Calculated properties

Task: estimate the HSE06 result for the Y–Ti complex (Y_Al–Ti_Al) in aluminum nitride (AlN) (charge -1, spin 1, about Cs symmetry, nucleus: Ti with 5 N at 2.04 to 2.69 Å, part of the defect and with the most spin) (remark: transition-metal guests' couplings missed their lab check; much of the isotropic part may be the PAW potential's error; the orbital term is left out, and may be large).
Answer: smallest-magnitude principal value of the ⁴⁷Ti hyperfine tensor 19.3 MHz, ⁴⁷Ti principal hyperfine coupling constant (intermediate in magnitude) 34.7 MHz, principal titanium-47 hyperfine parameter of greatest magnitude 36.4 MHz and core spin-polarisation contribution to the ⁴⁷Ti Fermi contact term 42.8 MHz